Computed values

r2SCAN meta-GGA gives a ruthenium atom occupying a cobalt lattice site (next to 2 Co and 10 Cu) in Cu₅PtCo₂ (#65) (1 in 8) a ΔE_sub of 0.49 eV.
SevenNet-0 (machine-learned potential) gives Sn substituting for Ga in CaRh2GaSi (I4mm) (1 in 5) a ΔE_sub of 0.16 eV.
DFT (PBEsol) gives a cobalt atom occupying a platinum lattice site in Zn₃Pt (#59) (1 in 8) a ΔE_sub of 1.37 eV.
r2SCAN meta-GGA gives Ge substituting for C in LaPt2B2C (I4/mmm) (1 in 5) a ΔE_sub of 2.52 eV.
r2SCAN meta-GGA gives a bromine atom occupying a tellurium lattice site (4-fold site) in Pd₃Te₄ (#12) (1 in 16) a ΔE_sub of -0.10 eV.
HSE06 hybrid DFT gives a tellurium atom occupying a bismuth lattice site in Bi₃In₃Se₈ (#166) (1 in 6) (remark: doubtful: it includes the strain energy of another functional's geometry) a ΔE_sub of 1.50 eV.
SCAN+rVV10 predicts that a calcium atom occupying a strontium lattice site in Y₂SrO₄ (#63) (1 in 4) (remark: doubtful: it includes the strain energy of another functional's geometry) has a ΔE_sub of -0.06 eV.
r2SCAN meta-GGA predicts that an indium atom occupying a cadmium lattice site (site 1 of 3) in ZnCd₃Mg₂S₆ (#156) (1 in 12) has a ΔE_sub of 1.25 eV.